1. InNbO$_{3}$ (C2/m): GGA-PBE ΔE$_{f}$ -2.11 eV per atom